1. Na7Dy3Cl16 in P-1: DFT-r2SCAN formation energy -2.34 eV/atom
2. ZnNiSb2F16 in P-1: r2SCAN+rVV10 formation energy -2.25 eV/atom